Simulation summary

| Crystal | Symmetry | Method | Remark | Result |
|---|---|---|---|---|
| GdY2AuO4 | No. 123 | DFT (PBE) | - | largest atomic magnetic moment 6.83 μ_B; saturation magnetization 0.58 T; Fermi-level spin polarization magnitude 44 %; ferromagnetic stabilization energy relative to the lowest competing magnetic order 0.0 meV per magnetic atom |
| Li2VAs2 | No. 164 | DFT (r2SCAN) | the magnetic order is undecided | largest atomic magnetic moment 1.57 μ_B; saturation magnetization 0.18 T; Fermi-level spin polarization magnitude 76 %; ferromagnetic stabilization energy relative to the lowest competing magnetic order 0.0 meV per magnetic atom |
| Cs2AgFe2O3 | No. 176 | DFT (r2SCAN) | - | largest atomic magnetic moment 3.31 μ_B; saturation magnetization 0.00 T; ferromagnetic stabilization energy relative to the lowest competing magnetic order -348 meV per magnetic atom |
| Fe3AlO6 | No. 146 | r2SCAN+U | - | largest atomic magnetic moment 3.93 μ_B; saturation magnetization 0.60 T; ferromagnetic stabilization energy relative to the lowest competing magnetic order -163 meV per magnetic atom |